## A15 trimolybdenum silicide
r2SCAN with spin–orbit coupling results
remark: not checked against measurements
square of the Drude plasma energy, (ħω_p)²: 33.6 eV²

## hexagonal close-packed rhenium
PBEsol results
remark: not checked against measurements; the lattice has imaginary phonons at 295 K in one or more functionals
square of the intraband plasma energy along the a axis: 50.1 eV²
squared Drude plasma frequency (ħω_p)² along c: 78.4 eV²

## palladium silicide (Pd2Si) in P-62m
r2SCAN with spin–orbit coupling results
remark: not checked against measurements
square of the intraband plasma energy along the a axis: 17.3 eV²
squared Drude plasma frequency (ħω_p)² along c: 25.3 eV²

## Al5Mo in R-3c
PBEsol results
remark: not checked against measurements
square of the intraband plasma energy along the a axis: 14.4 eV²
squared Drude plasma frequency (ħω_p)² along c: 16.7 eV²

## ZrAu3 in Pmmn, in the setting with a < b
PBEsol results
remark: not checked against measurements
square of the intraband plasma energy along the a axis: 16.2 eV²
squared Drude plasma frequency (ħω_p)² along b: 29.1 eV²
squared Drude plasma frequency (ħω_p)² along c: 12.4 eV²

## AlB2 in P6/mmm
RPBE results
remark: not checked against measurements
square of the intraband plasma energy along the a axis: 69.4 eV²
squared Drude plasma frequency (ħω_p)² along c: 106 eV²